Simulation summary

Calculations on initially unpassivated silver (111) surface with chlorine adsorbed to an areal density of 4.6 atoms/nm² (0.86 nm² supercell) with r2SCAN+rVV10 (remark: from a provisional projection) yield a ⟨ICOHP⟩ of intact Ag–Ag back bonds, before modification, surface Ag sites taking up 1 added Cl of -0.62 eV and a mean ICOHP of remaining silver–silver back bonds after the modification at surface Ag attached to 1 added Cl of -0.59 eV.